r2SCAN+rVV10 run on a-TiO2 slab with 4.1 surface OH per nm², reaction C2H5O* + H2O → EtOH + OH* at a full inhibitor layer of ethanol (bound by EtOH + OH* → C2H5O* + H2O; 4.1 per nm²), lateral cell area: 1.46 nm² (remark: one patch of a glass that a learned potential made) finished: O-Ti distance of the bond formed in the reaction, in the product geometry = 1.89 Å